[HSE06] orthorhombic SnZn₃S₂Se₂ in Cmmm: average volume per atom = 19.6 Å^3/atom